We ran ωB97X-D3(BJ) on the vapor-phase conversion of ScHBr2 and SiH4 into ScH2Br and SiH3Br by exchange of ligands and found that its d(Sc-Br) for the reacting bond of reactant 1 is 2.43 Å, its Mayer bond index for the Sc-Br bond that reacts in the first reactant is 1.06, its net charge on the Sc atom in reactant 1 by Hirshfeld partitioning is 0.65 e, its reacting Si-H bond distance in reactant 2 is 1.48 Å, its Mayer bond index for the Si-H bond that reacts in the second reactant is 0.96 and its q_Hirshfeld(Si) in reactant 2 is 0.29 e.